aqueous oxidation of the Si-H bond of Si-H at a corner of a ten-atom cage cut from silicon and capped with H, as on a (111) face (a cluster model of silicon) by H2O2 with F⁻, stepwise oxidation mechanism, with 3 additional explicit waters, etchant as a preformed complex at 1 M / ωB97M-V/SMD//B3LYP-D4 (remark: this method missed its lab check; the change with temperature is unreliable) / Gibbs energy barrier at 80 °C (largest rise from the reactants or any minimum reached first) 141.9 kJ/mol / log10 of the Eyring rate per bond in s⁻¹ (80 °C, 1 mol/L of preassociated etchant) -8.1
Ta self-diffusion along the Σ5 (210)[001] symmetric tilt grain boundary in bcc Ta / RPBE (remark: the same calculation in r2SCAN missed its lab check) / formation energy of the Ta vacancy 0.83 eV / formation energy of the Ta self-interstitial 0.95 eV
Si at the Σ7 (111) twist grain boundary in fcc Cu, substituting for Cu, 0.86 solute atoms per nm² / r2SCAN + Landauer transport (remark: this method missed its lab check on pure metals' clean boundaries; the solute changed the boundary's structure; may not be converged) / specific resistance added to the clean boundary's 0.003 fΩ m² / specific resistance 0.107 fΩ m² / mean electron reflection probability 10.7 % / Landauer conductance per area 0.9970 ×10¹⁵ S/m²
reaction SiH3Cl* → SiH3* + Cl* on Si-terminated Mo3Si(110) precovered with 3.7 N(CH3)2 per nm², periodic surface cell of 1.35 square nanometres / optB88-vdW//rev-vdW-DF2 (remark: the same calculation in rev-vdW-DF2 missed its lab check on clean surfaces' barriers; an adsorbed state may be short-lived; the layer rearranges into a higher form than its reference, and a lower one may exist; the search may have missed a lower arrangement of the layer) / activation barrier from the adsorbed reactant 0.47 eV
amorphous indium gallium oxide with an atomic In:Ga ratio of 1:5, O atom (bonded to 3 Ga; 2.67 Å from the defect) at an O vacancy (charge +2; the missing O was bonded to 3 Ga; nearest metals Ga at 2.1 Å, Ga at 2.5 Å, Ga at 2.8 Å, Ga at 3.1 Å and Ga at 3.2 Å) / r²SCAN (remark: such values missed their lab check; a learned potential made the glass) / quadrupole coupling C_Q of ¹⁷O 5.83 MHz / field-gradient asymmetry η 0.08
SiH3CH3* → SiH2CH3* + H* on the Si-terminated tetragonal MoSi2(112) surface with 1.8 C6H6/nm² preadsorbed, periodic surface cell of 1.65 square nanometres / rev-vdW-DF2 (remark: this method missed its lab check on clean surfaces' barriers; the clean surface's cell may differ in width) / energy of the transition state less that on the clean surface, both relative to the gas 0.09 eV
diamond-cubic Ge, antimony–phosphorus complex (Sb_Ge–P_Ge), total magnetization (μB): 0 for q = +2, 1 for q = +1 / HISS + one-dimensional multiphonon theory with HSE06 coupling (remark: one charge is never the lowest (negative U); the pair isn't bound at some charges; from an extrapolated curve; near or past the s-wave limit, so it only shows fast capture; such values missed their lab check badly, and real capture can be far faster) / direct multiphonon capture cross-section at 300 K (electron capture at charge +2) 1.1e-13 cm²
monoclinic ZrO2, silicon–carbon complex (Si_Zr–C_O), charge -1, spin 1/2, on the O site with 4 Zr at a mean 2.21 Å, about C1 symmetry, nucleus: Zr with 6 O at 2.04 to 2.30 Å and 1 C at 2.38 Å, 2.38 Å from the atom with the most spin / HSE (remark: this charge is never the stable one) / quadrupole coupling eQVzz/h of ⁹¹Zr -30.0 MHz / field-gradient asymmetry η 0.89 / net spin on the atom (in its Voronoi cell) 0.061 electrons / net s spin on the atom (in its PAW sphere) 0.011 electrons / net p spin on the atom (in its PAW sphere) 0.006 electrons / net d spin on the atom (in its PAW sphere) 0.032 electrons
amorphous indium zinc oxide with an atomic In:Zn ratio of 1:1, O atom (neighbours In at 2.14 Å (which has 5 O), In at 2.15 Å (4 O), In at 2.16 Å (4 O); 1.53 Å from the defect) at an O vacancy (charge +2; the missing O was bonded to 4 In; nearest metals In at 1.7 Å, In at 2.5 Å, In at 2.7 Å, In at 2.7 Å and Zn at 3.5 Å), convolved with a 1 eV broadening function, energies calibrated on the observed peak of ZnO / r2SCAN with half a core hole (remark: such values missed their lab check; a learned potential made the glass; the structure isn't a minimum in HSE06) / onset of the O K-edge absorption (where the cross-section reaches 0.25 Mb) 530.84 eV / centroid of the O K-edge absorption (over 528 to 548 eV) 537.94 eV / peak energy of the O K-edge absorption (1st of 3 peaks) 532.4 eV / peak energy of the O K-edge absorption (2nd of 3 peaks) 537.5 eV / peak energy of the O K-edge absorption (3rd of 3 peaks) 547.1 eV
Os [P6_3/mmc, #194], freestanding (0001) thin film (t = 0.65 nm), 3-atomic-layer slab, ordered Cl adsorption on the top side at a coverage of 7.7 × 10¹⁴ atoms/cm², conduction along [1-100] at 300 K / r²SCAN (remark: not checked against measurements; the adsorbed atoms are so close that they probably repel and overlap) / ballistic conductance per width (Fermi level shifted by -0.2 eV) 10.6 G₀/nm / ballistic conductance per width (Fermi level shifted by -0.1 eV) 10.2 G₀/nm / ballistic conductance per width (Fermi level shifted by +0.1 eV) 9.95 G₀/nm / ballistic conductance per width (Fermi level shifted by +0.2 eV) 10.0 G₀/nm
BN [F-43m, #216], sulfur–oxygen complex (S_N–O_N), Cs geometry, charge q = 0 / r²SCAN / mean distance from O to 2 B neighbours (for the defect's O) 1.459 Å / net spin moment 0 μB
Mn on the Si site at the coincidence interface between B20 CoSi(001) and O-terminated α-quartz SiO2(0001), on the highest-compression Si site, 1 solute per 1.54 nm², 8:7 surface-cell ratio, 0° in-plane rotation, SiO2 under 2.9% and 1.8% strain / r²SCAN (remark: not checked against measurements; an idealized interface, with no sites tried inside the SiO2; the partner has distorted; r2SCAN probably overstates its magnetism; the host has moments that may be an artifact; the interface was relaxed in a higher electronic state) / segregation energy from a substitutional site in bulk CoSi (negative if bound) 0.05 eV
diamond(100)-(2×1), with one H on each dimer atom, after replacing 4.0 H per nm² by Cl, reaction H(surface) + HCl(g) → Cl(surface) + H2(g), in-plane supercell area: 1.01 nm2 / r2SCAN+rVV10 (remark: this method missed its lab check on metals) / mean reaction energy (from zero up to this coverage) 0.61 eV / mean reaction energy (from 1.0 per nm² up to this coverage) 0.62 eV
wurtzite Al0.67Sc0.33N(0001) thin-film capacitor with its top and bottom Mo(110) electrodes shorted together, 8 cation planes thick, ordered alloy with zigzag chains of the rarer cation, bcc Mo strained to fit the film, abrupt single-domain model, with W in place of the metal of the electrode's first plane at its top interface, polarized away from the top interface / PBEsol on r2SCAN+rVV10 geometries (remark: the same calculation in HSE06 missed its lab check) / electron barrier (interface that the polarization points away from) 0.78 eV / electron barrier (interface that the polarization points toward) 1.17 eV / hole barrier (interface that the polarization points away from) 2.07 eV / hole barrier (interface that the polarization points toward) 1.68 eV
MgZnO2 [Pmc21], Ag on Mg's site, an ordered alloy / DD-RSH-CAM / distance from the Ag atom to its nearest neighbour, O (charge +2) 2.10 Å / displacement of the Ag atom from the lattice site (charge +2) 0.01 Å / distance from the Ag atom to its nearest neighbour, O (charge +1) 2.07 Å / displacement of the Ag atom from the lattice site (charge +1) 0.19 Å / distance from the Ag atom to its nearest neighbour, O (charge 0) 2.06 Å / displacement of the Ag atom from the lattice site (charge 0) 0.12 Å
aminated m-HfO2(001) with 3.8 bridging NH2/nm² and 3.8 bridging OH/nm², surface Hf atom (bonded to 5 O and N, and to O of the adsorbate; 1.3 Å below the adsorbate-free surface's top heavy atom) beside reacted W(CO)6 (turned into C6H2NO6W (with NH2 from the slab, on Hf)), at a coverage of 0.95/nm² / PBEsol ΔSCF on r2SCAN+rVV10 geometries (remark: its lab check passed, but had no case like this; the surface is metastable, as it has a lower form; other products may be lower; less sure for a transition metal in a compound) / core-level Hf 4f7/2 binding-energy shift (relative to the substrate's own line) -0.14 eV